CuZn2As2O8 in P-1, (001) surface, 6.3 Å film by PBEsol0 → largest on-site spin moment 0.743 Bohr magnetons